DFT results

- KAuH2S2 (Pm): r²SCAN K-site bond length averaged over the 16 nearest neighbours 3.401 angstrom